Calculated properties

- Fe9PtPdNi (Amm2), -4.5% biaxial strain in the (100) plane: DFT (PBEsol) total magnetic moment per atom 1.96 Bohr magnetons per atom
- CoCu (Cmmm): DFT (PBEsol) total magnetic moment per atom 0.82 Bohr magnetons per atom
- NiYGe<sub>3</sub> (#65): DFT (PBE) total magnetic moment per atom 0.00 Bohr magnetons per atom
- InFeNa<sub>2</sub>F<sub>7</sub> (#74): PBE+U total magnetic moment per atom 0.00 Bohr magnetons per atom
- Ce<sub>2</sub>NAs (#156): DFT (PBE) total magnetic moment per atom 0.50 Bohr magnetons per atom
- NiCo<sub>3</sub>Fe<sub>2</sub> (#8), under biaxial strain of +0.75% in the (100) plane: DFT (PBE) total magnetic moment per atom 1.83 Bohr magnetons per atom
- CoNiMo2O8 (C2/m): PBE+U total magnetic moment per atom 0.42 Bohr magnetons per atom
- VMoS<sub>4</sub> (#187): PBE+D3(BJ) total magnetic moment per atom 0.13 Bohr magnetons per atom